DFT results

r2SCAN predicts that Bi2 Pd9 Ti1 (#123) has a volume per atom of 16.4 A^3/atom.

r2SCAN gives Eu1 H4 N12 P6 (#42) a volume per atom of 10.7 A^3/atom.

r2SCAN gives Cu1 Mg23 Y6 (#225) a volume per atom of 24.4 A^3/atom.

r2SCAN predicts that Ca2FeAuN (P4/mmm) has a volume per atom of 18.4 A^3/atom.

r2SCAN gives Mo2 Nb1 Ta2 (#12) a volume per atom of 17.0 A^3/atom.

r2SCAN predicts that Ga2 Mn1 Pd1 (#123) has a volume per atom of 14.3 A^3/atom.

r2SCAN predicts that Co2 Hf1 Si1 (#225) has a volume per atom of 13.0 A^3/atom.

r2SCAN predicts that Mg1 Nb2 O12 Pb4 Ti1 (#25) has a volume per atom of 13.2 A^3/atom.